Formula & Symmetry & Theory & ΔH_f [eV atom⁻¹] \\
\hline
tetragonal Cu1 Hg1 Li1 S4 Sn1 & I-4 & AM05 & -0.5 \\